{"compound": "V_Ga near the interface of Al2O3 with the (110) face of In0.5Ga0.5As", "system": "In0.5Ga0.5As side of interface 1 (upper (110) face, against Al2O3), 1.0 Å deep, coordinated by 3 As + 1 O", "method": "HSE06", "remark": "one site in one model; shallow levels aren't counted; the defect moves or rebonds away from this site; includes a wider rearrangement of the stack", "stable charge state at the VBM of In0.5Ga0.5As [e]": 1, "stable charge state at the CBM of In0.5Ga0.5As [e]": -1}